* GeSi$_{5}$N$_{8}$ (space group Pm, #6), Al dopant on a Si site (site 3 of 5), substitution level 1/10: RPBE (remark: doubtful) net spin moment of the cell 0.472 μB, largest spin moment on one atom 0.151 μB
* silica (space group Ima2, #46), N dopant on an O site (site 3 of 3), with 4.17% nitrogen: PBEsol net spin moment of the cell 1 μB, largest spin moment on one atom 0.500 μB
* RbKH$_{2}$ (space group R$\bar{3}$m, #166), Ba dopant on a K site, substitution level 1/7: revPBE+D3(BJ) (remark: doubtful: the moment doesn't fit the electron count, so bands are partly filled on this k-mesh) net spin moment of the cell 0.860 μB, largest spin moment on one atom 0.366 μB
* NaCl-type tin telluride, neutral Sn-on-Te antisite, periodic cell with 32 atoms: r2SCAN (remark: doubtful: the moment doesn't fit the electron count, so bands are partly filled on this k-mesh) net spin moment of the cell 0.506 μB, largest spin moment on one atom 0.088 μB
* Na$_{3}$BN$_{2}$ (space group P2$_{1}$/c, #14), neutral Na vacancy (4-fold site), periodic cell with 24 atoms: WC net spin moment of the cell 1 μB, largest spin moment on one atom 0.163 μB
* orthorhombic perovskite barium titanate, neutral Ti vacancy, periodic cell with 30 atoms: PBE net spin moment of the cell 4 μB, largest spin moment on one atom 0.399 μB
* BaGeF6 (space group R-3m), Al substituting for Ge, under +1.6% of biaxial strain in the (0001) plane, 1 in 4: PBE+D3(BJ) net spin moment of the cell 0.999 μB, largest spin moment on one atom 0.142 μB
* GaAlN$_{2}$ (space group Cm, #8), Zn dopant on a Ga site (site 1 of 2), substitution level 1/8: PBEsol (remark: doubtful) net spin moment of the cell 0.025 μB, largest spin moment on one atom 0.004 μB
* 4H-CdI2 (space group P63mc), S substituting for I (site 1 of 2), 1 in 16: PBE+D3 (remark: doubtful) net spin moment of the cell 1 μB
* FePCl (space group Pmn2$_{1}$, #31), neutral Cl vacancy, periodic cell with 24 atoms: PBEsol (remark: doubtful: the moment doesn't fit the electron count, so bands are partly filled on this k-mesh) net spin moment of the cell 0.812 μB, largest spin moment on one atom 0.433 μB
* WSeTe, Bi dopant on a W site in a sheet, substitution level 1/12: HSE06 net spin moment of the cell 1 μB, largest spin moment on one atom 0.395 μB
* Zn$_{2}$SSe (space group R3m, #160), neutral Zn vacancy (next to 3 S and 1 Se), periodic cell with 28 atoms: PBEsol (remark: doubtful) net spin moment of the cell 0.198 μB, largest spin moment on one atom 0.027 μB
* yttrium niobate (space group P2/c, #13), neutral Nb vacancy, periodic cell with 24 atoms: PBEsol net spin moment of the cell 5 μB, largest spin moment on one atom 0.748 μB
* InGaP2 (space group Cm), Hf substituting for In (site 1 of 2), 16.7% Hf: PBE (remark: doubtful) net spin moment of the cell 0.448 μB, largest spin moment on one atom 0.158 μB
* AlBNP (space group P3m1, #156), Sn dopant on an Al site, substitution level 1/9: PBE+D3(BJ) (remark: doubtful: the moment doesn't fit the electron count, so bands are partly filled on this k-mesh) net spin moment of the cell 0.555 μB, largest spin moment on one atom 0.035 μB
* Ge3Si4 (space group R3m), P substituting for Si (site 3 of 8), 4.17% P: RPBE (remark: doubtful) net spin moment of the cell 0.250 μB, largest spin moment on one atom 0.015 μB
* Zn$_{2}$SnGeO$_{6}$ (space group R3, #146), neutral Sn vacancy, periodic cell with 40 atoms: PBE+rVV10L net spin moment of the cell 4.001 μB, largest spin moment on one atom 0.331 μB
* benitoite (BaTiSi$_{3}$O$_{9}$), neutral interstitial Ba, periodic cell with 28 atoms: r2SCAN (remark: doubtful: the run may have ended in a false, metastable or unconverged electronic or spin state) net spin moment of the cell 0.199 μB, largest spin moment on one atom 0.963 μB
* B$_{3}$AlP$_{4}$ (space group P$\bar{4}$m2, #115), neutral P vacancy (next to 2 B), periodic cell with 32 atoms: RPBE net spin moment of the cell 1 μB, largest spin moment on one atom 0.048 μB
* WMoO4 (space group P-6m2), Cl substituting for O (next to 3 W), 6.25% Cl: PBE (remark: doubtful: the moment doesn't fit the electron count, so bands are partly filled on this k-mesh) net spin moment of the cell 0.748 μB, largest spin moment on one atom 0.199 μB
* BiTeI, Si substituting for Bi in a sheet, under +0.75% of biaxial strain in its plane, 25% Si: RPBE net spin moment of the cell 1 μB, largest spin moment on one atom 0.259 μB
* Al$_{3}$Sb$_{2}$As (space group P3m1, #156), Ge dopant on an Al site (next to 1 As and 3 Sb), substitution level 1/12: PBE (remark: doubtful: the moment doesn't fit the electron count, so bands are partly filled on this k-mesh) net spin moment of the cell 0.554 μB, largest spin moment on one atom 0.054 μB
* SnGeO$_{4}$ (space group Cmmm, #65), neutral Sn vacancy, periodic cell with 24 atoms: PBEsol net spin moment of the cell 3.963 μB, largest spin moment on one atom 0.647 μB
* HfTi3O8 (space group P-4m2), Nb substituting for Ti (site 2 of 2), 16.7% Nb: PBEsol (remark: doubtful) net spin moment of the cell 0.126 μB, largest spin moment on one atom 0.036 μB